According to r2SCAN meta-GGA, an O atom (bonded to 3 In at 2.09 to 2.17 Å) in low-density amorphous InGaZnO4 (5.53 g/cm³) (pristine structure from quench run 1) (remark: such values missed their lab check; a learned potential made the glass) has a ¹⁷O NMR quadrupolar coupling parameter C_Q of 5.92 MHz and an EFG asymmetry parameter η of 0.12.